| Compound | Theory | Remark | Result |
|---|---|---|---|
| single Fe atom on freestanding monolayer 1H-MoTe$_2$ with a V_Mo defect | r2SCAN+rVV10 | not checked against measurements; the atom falls into the opening, which then holds it; leaving the opening costs more | barrier to pass through the sheet from where it lands 0.00 eV |
| free-standing monolayer h-BN with a four-atom hole (one N and its three neighbours) whose 6 rim atoms each carry one H, plus one adsorbed W atom | RPBE on r2SCAN+rVV10 geometries | not checked against measurements; assumes that the spin changes freely | barrier to pass through the sheet from where it lands 1.18 eV |
| one Ir adatom on unsupported graphene with one missing C atom, under 2% biaxial tension | RPBE on r2SCAN+rVV10 geometries | not checked against measurements; the saddle is unconfirmed; leaving the opening costs more | barrier to pass through the sheet from where it lands 2.91 eV |
| isolated Sn atom on unsupported graphene with a 21.8° tilt GB made up of five- and seven-membered rings | rev-vdW-DF2 on r2SCAN+rVV10 geometries | not checked against measurements | barrier to pass through the sheet from where it lands 7.61 eV |
| one Pb adatom on free-standing monolayer 1H-MoS$_2$ with a 21.8° pentagon/heptagon tilt grain boundary (S-S bonded) | RPBE on r2SCAN+rVV10 geometries | not checked against measurements | barrier to pass through the sheet from where it lands 3.38 eV |
| one Ag atom on free-standing pristine monolayer 1T-PtS2 | HSE06+rVV10 on r2SCAN+rVV10 geometries | not checked against measurements; the highest hop lies on one face, not in the crossing | barrier to pass through the sheet from where it lands 3.56 eV |
| one Y atom on free-standing pristine monolayer h-BN | RPBE on r2SCAN+rVV10 geometries | not checked against measurements | barrier to pass through the sheet from where it lands 5.42 eV |
| single Y atom on free-standing ML 1H-MoS$_2$ with one empty S column | HSE06+rVV10 on r2SCAN+rVV10 geometries | not checked against measurements | barrier to pass through the sheet from where it lands 4.44 eV |
| In adatom on a free-standing 1T-HfS$_2$ monolayer containing a single top-layer S vacancy | r2SCAN+rVV10 | not checked against measurements | barrier to pass through the sheet from where it lands (from above) 3.88 eV; barrier to pass through the sheet from where it lands (from below) 3.44 eV |
| one platinum atom on an unsupported GaS monolayer with one sulfur vacancy on the upper side | HSE06+rVV10 on r2SCAN+rVV10 geometries | not checked against measurements; the path crosses beside the opening; a trap on the path costs more to leave | barrier to pass through the sheet from where it lands (from above) 3.65 eV; barrier to pass through the sheet from where it lands (from below) 0.79 eV |
| one Pt atom on free-standing monolayer 1H-MoS2 with one S vacancy in the upper face | RPBE on r2SCAN+rVV10 geometries | not checked against measurements; assumes that the spin changes freely | barrier to pass through the sheet from where it lands (from above) 5.88 eV; barrier to pass through the sheet from where it lands (from below) 3.48 eV |
| lone nickel (Ni) atom on free-standing monolayer h-BN with an isolated B vacancy, lattice stretched 4% in both in-plane directions | RPBE on r2SCAN+rVV10 geometries | not checked against measurements; assumes that the spin changes freely; leaving the opening costs more | barrier to pass through the sheet from where it lands 0.50 eV |